| Crystal | Symmetry | Method | Elastic stiffness c44 [GPa] |
|---|---|---|---|
| ordered Nb0.8Ta0.2N | R-3m | PET-OMat-S (machine-learned potential) | 148.3 |